We ran scalar-relativistic ωB97M-V on an isolated Ne⁰–Y⁰ atom pair (lowest electronic state found, relative to the separate atoms) (remark: not checked against measurements) and found that its pair interaction energy at an interatomic distance of 3 Å is 0.094 eV and its pair interaction energy at an interatomic distance of 3.25 Å is 0.047 eV.